Calculated properties

- wurtzite GaN, interstitial tungsten (W$_{i}$), charge +2, spin 1, about Cs symmetry, nucleus: N with 4 Ga at 1.99 to 2.00 Å and 1 W at 2.54 Å, 2.54 Å from the atom with the most spin: DD-PBE0 on HSE06 geometries isotropic part of the nitrogen-14 hyperfine tensor 14.3 MHz, nitrogen-14 anisotropic hyperfine parameter (A∥ − a)/2 0.98 MHz, C$_Q$(¹⁴N) 0.30 MHz, spin-up minus spin-down electron count in the atom's Voronoi cell 0.071 electrons
- bare m-ZrO$_2$(-111) surface, Cl atom (bonded to 2 Zr of the surface) of reacted SiMe2Cl2 (split into C2H6ClSi (on O and Zr) and Cl (on Zr)), coverage 0.75 per nm²: r2SCAN ΔSCF on r2SCAN+rVV10 geometries (remark: its lab check passed, but had no case like this; other products may be lower) binding energy E$_b$ of the chlorine 2p3/2 level with respect to the vacuum level of the surface without adsorbates (calibrated to one measured line) 203.35 eV
- O vacancy with added H near the interface of monoclinic HfO$_2$(001) on amorphous SiO$_2$, 0.7 Å into the monoclinic HfO2 from interface 1: HISS (remark: one site in one model; the passivant doesn't stay bonded at the defect; includes a wider rearrangement of the stack; its depth differs with its charge; the same calculation in HSE06 missed its lab check) +3/+1 transition energy with respect to the valence-band top of monoclinic HfO$_2$ 3.84 eV
- aqueous reaction with reactants SiF$_3$(AsH$_2$) and H$_2$O$_2$ and products SiF$_3$(OAsH$_2$) and H$_2$O, undissociated molecules at 1 mol/L in pure water, no explicit solvent: r2SCAN-D4/SMD//B3LYP-D4 (remark: checked against only a few measurements) Gibbs free energy change for the reaction at 25 °C -379.8 kJ mol⁻¹
- amorphous mixed oxide of indium, gallium and zinc in the atomic proportions 2:1:3, O atom (neighbours Zn at 1.98 Å (which has 4 O), In at 2.05 Å (4 O), In at 2.22 Å (6 O); 2.28 Å from the defect) at an O vacancy (charge +2; the missing O was bonded to 3 In and 1 Zn; nearest metals Zn at 2.1 Å, In at 2.2 Å, In at 2.4 Å, In at 2.6 Å and In at 3.5 Å): LAK ΔSCF on r2SCAN geometries (remark: not checked against measurements; a learned potential made the glass; includes a lasting rearrangement of the glass; without the cell's charged background, about 0.2 eV higher per unit of positive charge) O 1s BE shift vs. mean O BE of the defect-free film 0.43 eV
- loss of one Br atom from adsorbed MoBr$_2$ to the Mo(110) surface, leaving MoBr* and Br*, at a bromine precoverage of 6.2 atoms per nm², 1.12 nm² cell: r2SCAN+rVV10//rev-vdW-DF2 (remark: this method puts whole depositions too far uphill; an adsorbed state may be short-lived) reaction energy at infinite separation of the adsorbed species -0.90 eV
- interstitial H atom near the interface of a HfO$_2$ layer on Ge(001), 2.3 Å into the Ge from interface 2, the lower (001) face of Ge against HfO2, bonded to 2 Ge at charge +1, bonded to 1 Ge at charge -1: TASK (remark: one site in one model; one charge is only metastable; its depth differs with its charge; the same calculation in HSE06 missed its lab check) Fermi energy relative to the Ge VBM at which charge states +1 and -1 are equally stable -0.57 eV, Fermi energy relative to the Ge VBM at which charge states 0 and -1 are equally stable -1.49 eV
- Cu$_2$Al$_3$ (P-3m1), unsupported (10-10) film with a thickness of 0.43 nm, made, 4 atomic layers, both faces Al-terminated: PBEsol on rescaled r2SCAN geometries (remark: this method missed its lab check on elements' work functions) electron work function 4.31 eV
- w-AlN, boron–nitrogen defect pair (B$_{Al}$–N$_{i}$), charge 0, spin 1/2, about Cs symmetry, nucleus: Al with 4 N at 1.86 to 1.88 Å, 2.93 Å from the atom with the most spin: PBEsol on HSE06 geometries ²⁷Al C$_Q$ 5.20 MHz, spin-up minus spin-down electron count in the atom's Voronoi cell 0.004 electrons
- bare W(110) surface, ordered monolayer of the thiol C18H38S (R-SH → RS* + ½ H2, R = octadecyl), 4.72 molecules per nm², 1 per cell: optB88-vdW on rev-vdW-DF2 geometries (remark: this kind of calculation missed its lab check; such changes were mostly too negative; noisy by about 0.05 eV) coating-induced work function change -2.12 eV
- 8-formula-unit perovskite SrHfO$_3$ cell containing 1 Zn and 2 Ta in place of Hf atoms, lowest arrangement found, stress-free, space group P-1, pseudocubic axes a ≤ b ≤ c, single domain at 0 K and fixed strain: LDA (remark: the same calculation in r2SCAN+rVV10 missed its lab check) smallest principal component of the static permittivity tensor 28.7, second-largest eigenvalue of the total (electronic + ionic) dielectric tensor 30.9, largest principal static dielectric constant 37.4
- 4H-SiC (P63mc), As on Si's site next to Ti on Si's site, 4H polytype, charge 0, spin 1/2, on the hexagonal site of Si and the quasi-cubic site of Si, about Cs symmetry, nucleus: As with 4 C at 1.89 to 1.94 Å, part of the defect, 3.2 Å from the atom with the most spin: HSE (remark: the isotropic part lacks core polarization; in a test radical the isotropic part was over 25% off the all-electron value) smallest-magnitude principal value of the ⁷⁵As hyperfine tensor 264 MHz, ⁷⁵As principal hyperfine coupling constant of intermediate magnitude 269 MHz, arsenic-75 hyperfine tensor eigenvalue with the largest absolute value 285 MHz
- IrF$_6$* → IrF$_5$* + F* on Ir(111) precovered with 7.8 O/nm², 1.03 nm² cell: rev-vdW-DF2 Ir-F bond length in the transition state (breaking bond) 2.68 angstrom, absolute value of the transition-state imaginary frequency, frozen slab 98 1/cm, transition-state net Bader charge of the adsorbate -1.28 e, ZPE difference between transition state and initial state 0.00 eV
- GaSb (F-43m), missing gallium atom at the antimony-terminated core of the 30° Shockley partial, Burgers vector 1/6⟨112⟩, line along ⟨110⟩, glide plane (111), core structure: glide set, with its core atoms paired along the line, one defect per 17.3 Å of line: r²SCAN distance r from the core center, most stable site, charge state -2 2.4 angstrom, percentage excess in Voronoi volume, in the pristine core, at its preferred site in charge state -2 7.0 %
- monoclinic HfO$_2$ (P2$_1$/c), barium–tantalum defect pair (BaHf–TaHf), charge 0, spin 1/2, about C1 symmetry, nucleus: Hf with 7 O at 2.00 to 2.77 Å, 2.77 Å from the atom with the most spin: DD-PBE0 on HSE06 geometries (remark: this charge is never the stable one; the isotropic part lacks core polarization) isotropic hyperfine coupling constant of ¹⁷⁷Hf -14.6 MHz, ¹⁷⁷Hf anisotropic hyperfine parameter b (A∥ = a + 2b) 0.31 MHz
- (101) surface of α-cristobalite SiO$_2$ with 4.9 Q³ silanols/nm², band of the bend of OH bonded to Si (mixed with the Si-O stretch of OH bonded to Si; motion of the slab's own bonds; 2 modes per cell) at the reacting site before the step O-H* + HfCp2Me2 → O-Hf(C5H5)2Me* + CH4, 1.6 nm² cell: GGA-PBEsol (remark: not checked against measurements; rough, from few k-points) IR intensity per cell summed over both in-plane directions 230 km/mol
- gaseous Ge(NMe2), name: (dimethylamido)germanium: binary-encounter-Bethe (BEB) theory on G0W0 levels//ωB97X-D3(BJ) (remark: not checked against measurements) Maxwellian electron-impact ionization rate coefficient at T$_e$ = 2 eV 1.3e-15 m³/s, Maxwellian electron-impact ionization rate coefficient at T$_e$ = 3 eV 6.1e-15 m³/s, Maxwellian electron-impact ionization rate coefficient at T$_e$ = 5 eV 2.7e-14 m³/s, Maxwellian electron-impact ionization rate coefficient at T$_e$ = 10 eV 1.1e-13 m³/s
- alpha-Al$_2$O$_3$ (R-3c), yttrium–vacancy defect pair (YAl–VO), charge 0, atom: O with 3 Al at 1.83 to 1.93 Å and 1 Y at 2.44 Å, 2.4 Å from the defect: PBEsol ΔSCF on r2SCAN geometries (remark: such values missed their lab check) ΔBE(O 1s) vs. defect-free bulk -0.53 eV
- NiAl (Pm-3m), Pd randomly substituted for Ni, 25.0 per 100 lattice sites, or 50% of the Ni sites: LDA on PBEsol geometries N(E$_F$) 0.35 states/(eV atom)
- amorphous mixed oxide of indium, gallium and zinc in the atomic proportions 5:1:6, O atom (bonded to 1 In and 3 Zn at 1.96 to 2.22 Å), defect-free, quenched sample 7: LAK on r2SCAN geometries (remark: such values missed their lab check; a learned potential made the glass) ¹⁷O quadrupolar coupling constant C_Q 2.01 MHz
- NO adsorbed on Rh(111) precovered with 1.9 (Cp) per nm², 1.57 nm² cell: rev-vdW-DF2 shortest N-Rh distance (adsorbate N, surface Rh) 2.01 angstrom, intra-adsorbate N–O bond length 1.23 angstrom
- tetragonal SrTiO$_3$ (I4/mcm), aluminum–vacancy defect pair (AlTi–VO), charge +2, spin 1/2, on the O site with 4 Sr and 2 Ti at a mean 2.49 Å, about C1 symmetry, nucleus: Ti with 6 O at 1.83 to 2.28 Å, 2.28 Å from the atom with the most spin, mean of 2 alike: PBEsol on HSE06 geometries (remark: some of the distortion may be the host's own) A$_{iso}$(⁴⁷Ti) 0.74 MHz, ⁴⁷Ti anisotropic hyperfine coupling b (A∥ = a + 2b) -0.24 MHz, ⁴⁷Ti quadrupolar coupling constant 27.0 MHz, spin-up minus spin-down electron count in the atom's Voronoi cell -0.005 electrons
- bare cubic TaN(100), distorted, surface Ta atom (bonded to 5 N, and to Cl and W of the adsorbate; 0.4 Å below the adsorbate-free surface's top heavy atom; one of 2 alike) beside intact adsorbed WCl5, coverage 0.65 per nm²: RPBE ΔSCF on r2SCAN+rVV10 geometries (remark: its lab check passed, but had no case like this; the thin slab distorts; the surface is metastable, as it has a lower form; the slab is probably too thin, so it may be 0.4 eV off; its calibration, in a metal, may not carry over) Ta 4f7/2 BE (vs. E$_F$, one-point calibration to experiment) 23.90 eV
- gas-phase ligand-exchange reaction W(CH$_3$)$_6$ + GeH$_4$ → WH(CH$_3$)$_5$ + GeH$_3$CH$_3$: PW6B95-D3(BJ)//ωB97X-D3(BJ) (remark: not checked against measurements) ΔH of reaction at 298 K -29.9 kJ mol⁻¹